Simulation summary

r²SCAN run on F6 Li1 Na1 Ru1 (C2/c, no. 15) finished: onset of opposite-spin states below the top of the valence band = 0.71 eV, fully spin-polarised energy range at the bottom of the conduction band = 1.83 eV
r2SCAN+rVV10 run on K3CePr2Se6 (C2/m) finished: net moment μ_net not counting the praseodymium 4f electrons = 1 μB per formula unit, μ_0M excluding Pr 4f moments = 0.031 T
r²SCAN run on C1 O1 Y2 (R3̄m, no. 166) finished: density of states at the Fermi energy = 0.021 per eV per atom
r²SCAN run on ordered Cu₂Hg₀.₆Zn₀.₄SnS₄ (C2, no. 5) finished: average Bader charge of Cu = 0.54 e, average Bader charge of Hg = 0.56 e, average Bader charge of Zn = 0.95 e, average Bader charge of Sn = 1.52 e, average Bader charge of S = -0.83 e
r2SCAN+rVV10 run on Br6 In1 Li3 (C2/c, no. 15) finished: In 5s PDOS per atom integrated over occupied states = 0.9, normalized first moment of the occupied In 5s projected density of states about the VBM = -5.40 eV, In 5p PDOS per atom integrated over occupied states = 1.5, Br 4p PDOS per atom integrated over occupied states = 5.5, normalized first moment of the occupied Br 4p projected density of states about the VBM = -1.34 eV
HSE06 run on Ag1 F6 Ni1 Rb1 (P312, no. 149) finished: highest Ni on-site moment magnitude within atom-centered spheres = 1.74 Bohr magnetons, highest Ag on-site moment magnitude within atom-centered spheres = 0.99 Bohr magnetons, highest F on-site moment magnitude within atom-centered spheres = 0.13 Bohr magnetons
r²SCAN run on Ti8AlC4 (I4/m) finished: stiffness coefficient c16 = 33.5 GPa
r²SCAN run on B1 Cr1 Fe1 (Fmmm, no. 69) finished: density of states at the Fermi energy = 0.45 per eV per atom